Calculated properties

| Compound | Symmetry | Case | Method | Remark | Formation enthalpy [eV] |
|---|---|---|---|---|---|
| SiGe | Cmc21 | neutral Ge-on-Si antisite, under +2.4% of biaxial strain in the (10-10) plane, 32-atom cell, Ge-rich | PW91 | doubtful: it includes the strain energy of another functional's geometry | 0.0 |
| Al2 B2 Ba1 O7 | R32 | neutral vacant O site (2-fold site), 48-atom cell, from the pure elements | vdW-DF-cx | doubtful: it includes the strain energy of another functional's geometry | 5.2 |
| In5GaAs3Sb3 | Pm | neutral As-on-Sb antisite (site 1 of 3), 24-atom cell, from the pure elements | rSCAN | doubtful: it includes the strain energy of another functional's geometry | -0.4 |
| 2H-aluminum nitride | - | neutral vacant N site, 36-atom cell, Al-rich | PBE | doubtful: it includes the strain energy of another functional's geometry | 3.1 |